Calculated properties

A surface Hf atom (bonded to 6 O, and to N of the adsorbate; 1.0 Å below the adsorbate-free surface's top heavy atom; one of 2 alike) beside intact adsorbed SiH(NMe2)3 on bare, unpassivated (-111) surface of the monoclinic polymorph of HfO2 (areal coverage of 0.76 per square nanometer) was studied in r2SCAN ΔSCF on r2SCAN+rVV10 geometries (remark: its lab check passed, but had no case like this; less sure for a transition metal in a compound), where its core-level Hf 4f7/2 binding-energy shift (relative to the substrate's own line) equals 0.04 eV, its initial-state part of the Hf 4f7/2 shift (relative to the substrate's own line) equals 0.01 eV and its final-state (screening) part of the Hf 4f7/2 shift (relative to the substrate's own line) equals 0.03 eV.